Calculated properties

Ni₇Co₂Mn₃ in No. 47 (-0.75% uniaxial strain along [100]) was studied in PBEsol, where its first-shell Co bond distance (max.) equals 2.487 angstrom and its average transverse strain equals 0.273 %.
Ag₂Co₅Ir in No. 38 (-0.5% uniaxial strain along [001]) was studied in PBEsol, where its first-shell Co bond distance (max.) equals 2.732 angstrom and its average transverse strain equals 0.197 %.
Ru3Ir4Co in Amm2 (+3% uniaxial strain along [100]) was studied in r²SCAN, where its first-shell Co bond distance (max.) equals 2.686 angstrom and its average transverse strain equals -0.829 %.
CoPdNi3 in Imm2 (-1.2% uniaxial strain along [001]) was studied in PBEsol, where its first-shell Co bond distance (max.) equals 2.709 angstrom and its average transverse strain equals 0.393 %.